Simulation summary

Crystal  Space group  Case  Method  Remark  Result
aluminum arsenide  F4̄3m  Si on Al's site at the Al core of the 90° Shockley partial, Burgers vector 1/6⟨112⟩, line along ⟨110⟩, glide plane (111), core structure: glide set, with the double-period reconstruction, one defect per 16.1 Å of line  HSE06 on r²SCAN geometries  not checked against measurements  most stable charge state at the dislocation core with the Fermi level at mid-gap 1 e; most stable charge state in the bulk with the Fermi level at mid-gap 1 e
monoclinic Hf₀.₅Zr₀.₅O₂, space group P21/c, with Ba on 6.25% and Nb on 12.5% of cation sites  -  stress-free, one quasi-random Hf13Zr13Nb4Ba2O64 cell  r²SCAN+rVV10  the monoclinic phase is strongly distorted  average Bader charge per Nb atom 2.87 e; average Bader charge per Hf atom 2.72 e; average Bader charge per Zr atom 2.68 e; average Bader charge per Ba atom 1.55 e; average Bader charge per O atom -1.32 e
diamond cubic silicon  Fd3̄m  germanium–fluorine complex (Ge_Si–Fᵢ), net spin 1 μB at charge 0 and 0 μB at charge -1, in a metastable form at charge -1  hybrid DFT (HSE06)  one charge is never the lowest (negative U); it has rearranged away from the named sites; the pair isn't bound at some charges; one charge would lose its carrier to a band  mass-weighted lattice relaxation ΔQ between the 0 and -1 charge states 2.44 amu^½ Å; maximum displacement of any atom between the q = 0 and q = -1 geometries 0.27 Å
HZO  Pc  tungsten–vacancy complex (W_Hf–V_O), polar orthorhombic phase, Hf and Zr in alternate (001) planes, charge -2, on the O site with 2 Zr at 2.04 to 2.16 Å and 1 Hf at 2.13 Å  DFT (r2SCAN)  -  Bader charge of one O atom 2.2 Å from the defect center -1.32 e; Bader charge of one Zr atom 2.2 Å from the defect center 2.17 e; O Bader charge (mean of 2 atoms, 2.3 Å from defect centre) -1.31 e; Bader charge of one O atom 2.4 Å from the defect center -1.31 e; Bader charge of one O atom 2.5 Å from the defect center -1.28 e; Bader charge of one Zr atom 2.5 Å from the defect center 2.40 e
SiH₃SiH₂ adsorbed on the PF₃-precovered Si-terminated Mo₃Si(110) surface (3.7 PF₃/nm²)  -  1.35 nm² cell  r²SCAN+rVV10//rev-vdW-DF2  the same calculation in rev-vdW-DF2 missed its lab check on clean surfaces; the layer rearranges into a higher form than its reference, and a lower one may exist; an adsorbate has partly split  weakening of adsorption relative to the clean surface (positive if weaker) 0.72 eV
β-Si₃N₄(0001) surface with 6.0 NH₂/nm² and 6.0 NH/nm²  -  reaction N-H* + B(NMe2)3 → N-B(NMe2)2* + HNMe2 (first ligand exchange), 1.50 nm² cell  transition-state theory on r²SCAN+rVV10  this method missed its lab check on barriers  lg(k/s⁻¹) for passage over the barrier from the adsorbed state at 100 °C -15.2; lg(k/s⁻¹) for passage over the barrier from the adsorbed state at 200 °C -9.5; lg(k/s⁻¹) for passage over the barrier from the adsorbed state at 300 °C -5.7; lg(k/s⁻¹) for passage over the barrier from the adsorbed state at 400 °C -3.0
β-Ga2O3  C2/m  Fe on Ga's site next to N on O's site, charge +1, spin 5/2, on the Ga site with 6 O at a mean 2.00 Å and the O site with 3 Ga at a mean 1.87 Å, about Cs symmetry, nucleus: N with 1 O at 1.51 Å, 2 Ga at 1.96 Å and 1 Fe at 2.09 Å, part of the defect, 2.09 Å from the atom with the most spin  r²SCAN on HSE06 geometries  -  ¹⁴N NQCC 8.18 MHz; site spin magnetisation (Voronoi-cell integration) 0.117 electrons
amorphous In-Ga-Zn-O (In:Ga:Zn = 1:4:1)  -  Ga atom (bonded to 5 O at 1.87 to 2.04 Å), defect-free, quenched sample 5  HSE06 on r²SCAN geometries  such values missed their lab check; a learned potential made the glass  C_Q (e²qQ/h) of ⁷¹Ga 4.9 MHz
O at an interstitial site in amorphous In-Ga oxide (In:Ga = 1:1 at. ratio)  -  -  hybrid DFT (HSE06)  a learned potential made the glass; not checked against measurements; it may sooner change its charge at some sites; a lower hop is often missed  standard deviation over sites of the lowest single-hop barrier (charge -2, the spare oxide ion moves on) 0.32 eV
gas-phase dissociative electron attachment e⁻ + SnMe2(iPr) → SnMe2 + iPr⁻  -  -  CCSD(T)//ωB97X-D3(BJ)  not checked against measurements  0 K thermochemical limit for the reaction 1.61 eV
gas-phase dissociative electron attachment e⁻ + Si(OMe)3(acac) → Si(OMe)3⁻ + acac  -  acac: acetylacetonato  r²SCAN-D4//ωB97X-D3(BJ)  not checked against measurements  0 K thermochemical limit for the reaction 2.98 eV
aqueous cleavage of the B-N bond of B(NH₂)(OH)-NHB(NH₂)₂ (a cluster model of boron nitride) by water  -  3 further explicit waters, in pure water, associative path  ωB97M-V/SMD//B3LYP-D4  this method missed its lab check  maximum Gibbs energy rise from the reactants or any minimum to a later transition state at 25 °C 85.9 kJ/mol; base-10 logarithm of the per-bond Eyring rate (s⁻¹) in neat water at 25 °C -2.3